DFT results

At the HSEsol level, Sr4Mg3 (space group P6/mmm) shows a density of states within about 0.4 eV of the Fermi level of 0.897 states/eV per atom.